DFT results

Formula, Symmetry, Case, lab value, Method, Remark, Electron effective mass m* [m_0]
RbYOSe, No. 25, -, -, DFT-r2SCAN, -, 0.42
corundum-type In2O3, R-3c, -0.8% biaxial strain in the (0001) plane, "unstrained In2O3 (cubic, Ia-3): electron mass 0.3 m_e", PBE+D3, -, 0.16
tetragonal zirconia, -, +3% axial strain in the [110] direction, -, DFT-PBE, -, 0.76
K3RbSeTe4, No. 44, -, -, DFT (LDA), doubtful, 0.97
ScGa2AlN4, No. 156, "biaxial ε_∥ = +2.4%, (0001) plane", -, DFT-PBE, -, 0.22
ScAuC, No. 186, -, -, DFT-PBE, -, 0.26
Na6Cl5I, No. 65, "+1.5% (001) biaxial strain, out-of-plane dimension fixed", -, DFT-PBEsol, -, 0.37
InGaAl2S6, R3, -, -, DFT-PBEsol, doubtful, 0.14
SrSnMoO6, No. 149, -, -, DFT-PBE, -, 0.79
clinopyroxene magnesium metagermanate, -, -, -, DFT-PBEsol, -, 0.35
vacancy-ordered double perovskite cesium platinum iodide, -, "+2.4% (111) biaxial strain, out-of-plane dimension fixed", -, DFT-r2SCAN, -, 0.46
GeSn3O4, No. 99, -, -, DFT-r2SCAN, -, 0.26
Bi4O4Cl3Br, Amm2, "+3% biaxial strain in the (001) plane, other dimensions held", -, PBE+D3(BJ), -, 0.39
GaTe, -, sheet, -, DFT-PBEsol, -, 0.27
Y6AlGaN8, No. 12, using the Y6ScGaN8 cell parameters, -, DFT (LDA), doubtful, 0.25
MoSTe, -, "ultrathin sheet, uniaxial strain of -1% parallel to the shortest primitive vector", -, PBEsol+D3(BJ), doubtful, 0.63
YScTa2O8, No. 3, -, -, DFT (LDA), -, 2.54
GeSi9, No. 119, -, -, GFN1-xTB (tight binding), doubtful, 0.35
InAlO3, No. 160, "biaxial ε_∥ = -2%, (11-20) plane", -, r2SCAN+rVV10, -, 0.29
Mo4SSeTe6, No. 6, +1.5% axial strain along [010] at fixed cross-section, -, DFT-r2SCAN, -, 0.64
Mg2GeSiO6, No. 146, -, -, DFT-PBE, -, 0.39
Pb3GeSSe2Te, -, "ultrathin sheet, uniaxial strain of +1.5% parallel to the shortest primitive vector", -, LDA (VWN), -, 0.13
zinc metastannate, No. 155, -, -, DFT-PBE, -, 0.19
Ga3AlP4, No. 8, "biaxial ε_∥ = -1.5%, (001) plane", -, MS2, -, 0.36